First-principles data

Within HSE06 hybrid DFT, BaSr5Ti4O14 in Cmmm is found to have an energy of mixing from Sr3Ti2O7 and Ba3Ti2O7 in the I4/mmm structure of 3.065 meV/atom.